DFT results

Calculations on Li substituting for Zn in Ag2Zn2Sn (P4/mbm) (1 in 12) with r2SCAN+D3(BJ)-ATM+SOC (remark: doubtful: it includes the strain energy of another functional's geometry) yield a substitution energy of -0.73 eV.
With LDA, we obtain for a Rh atom occupying an Ir lattice site (Rh_Ir) in IrAlF6 (R-3) (1 in 4) (remark: doubtful: it includes the strain energy of another functional's geometry) a substitution energy of -1.02 eV.
Calculations on a Sb atom occupying a Sn lattice site (Sb_Sn) (site 1 of 2) in ordered Sn0.25Si0.25Ge0.5 (Pmc21) (1 in 8) with vdW-DF3-opt1 (remark: doubtful: it includes the strain energy of another functional's geometry) yield a substitution energy of 0.52 eV.
With BEEF-vdW, we obtain for Hf substituting for Zn in spinel ZnGa2O4 (Fd-3m) (1 in 8) (remark: doubtful) a substitution energy of -1.23 eV.
Calculations on Au substituting for Ag in FePd9Ag2 (P4/mmm) (1 in 4) with PBEsol yield a substitution energy of -0.21 eV.
Calculations on a Bi atom occupying a Sn lattice site (Bi_Sn) in AgSn2Sb (R-3m) (1 in 14) with r2SCAN+SOC (remark: doubtful: it includes the strain energy of another functional's geometry) yield a substitution energy of 0.04 eV.
Calculations on a Li atom occupying an Au lattice site (Li_Au) (site 6 of 7) in Pd2Au7CuSn6 (Pm) (1 in 14) with PBEsol yield a substitution energy of -1.09 eV.
With PET-OMAD-S (machine-learned potential), we obtain for a Te atom occupying a S lattice site (Te_S) in indium(II) sulfide (Pnnm) (1 in 16) a substitution energy of 0.83 eV.
With SevenNet-l3i5 (machine-learned potential), we obtain for a F atom occupying an O lattice site (F_O) (site 3 of 3) in CuInO3 (R3m) (1 in 21) a substitution energy of -1.68 eV.
With rVV10, we obtain for an As atom occupying a Hg lattice site (As_Hg) in montroydite (mercury monoxide) (1 in 16) a substitution energy of -0.79 eV.
With PET-OMat-S (machine-learned potential), we obtain for a Ga atom occupying an Al lattice site (Ga_Al) (next to 6 Al and 6 Nb) in Nb3Al5 (P4/mmm) (1 in 20) a substitution energy of 0.14 eV.
With vdW-DF3-opt2, we obtain for Sb substituting for Si (4-fold site) in La2AuCu4Si3 (C222) (1 in 9) (remark: doubtful: it includes the strain energy of another functional's geometry) a substitution energy of -0.30 eV.
Calculations on a Ga atom occupying a Ge lattice site (Ga_Ge) (site 2 of 2) in BeZnGe2N4 (I-4) (1 in 10) with MACE-MPA-0 (machine-learned potential) yield a substitution energy of -0.19 eV.
With r2SCAN, we obtain for a vanadium atom occupying a Ta lattice site (15-fold site) in Ta4Cr3 (Cmmm) (1 in 16) a substitution energy of 0.60 eV.
With WC, we obtain for a B atom occupying an Al lattice site (B_Al) in rhombohedral lanthanum aluminium oxide (R-3c) (1 in 8) (remark: doubtful: it includes the strain energy of another functional's geometry) a substitution energy of 4.20 eV.
Calculations on a Hf atom occupying a Zr lattice site (Hf_Zr) in Mg3Zr2 (R-3m) (1 in 14) with SevenNet-l3i5 (machine-learned potential) yield a substitution energy of 0.01 eV.